First-principles data

gas-phase reaction Hf(CH3O)(MeCp)2(CH3) + SiH3NHSiH3 → Hf(N(SiH3)2)(CH3O)(MeCp)2 + CH4, second reactant: a molecular model of an imide bridge; surface modeled: silicon nitride / ωB97X-D3(BJ) / zero-point contribution to the activation enthalpy (from separated reactants, singlet path) 2.0 kJ/mol